{"compound": "α-cristobalite SiO2(101) surface with 4.9 single silanol groups/nm²", "system": "reaction O-Si(SiCl3)Cl2* + glycol → O-Si(SiCl3)Cl(OCH2CH2OH)* + HCl (co-reactant's ligand exchange; following O-H* + Si2Cl6 → O-Si(SiCl3)Cl2* + HCl; the grafted Si is bonded to one O of the surface; SiCl3 = trichlorosilyl), calculated in a cell of 1.63 square nanometers", "method": "transition-state theory on HSE06-D3(BJ)//r²SCAN+rVV10", "remark": "r2SCAN+rVV10 missed its lab check on barriers; a higher saddle may lie on the way", "base-10 logarithm of the forward reaction rate constant (s⁻¹) from the adsorbed complex at 300 °C": 7.3, "base-10 logarithm of the forward reaction rate constant (s⁻¹) from the adsorbed complex at 400 °C": 8.1}